formula	space group	method	result
tetragonal lead zirconate titanate 50/50	I4mm	DFT-LDA	CBM effective mass 0.78 mₑ
rhombohedral Al2NP	R3m	r2SCAN+rVV10	V/N 15 Å³/atom